DFT results

AlN₆Sc₅ (C2/m), +2% equibiaxial strain in (001), other strain components zero by DFT (PBE) => strain-induced change in total energy 12.40 meV per atom, mean in-plane normal stress in the tension-positive convention 9.132 GPa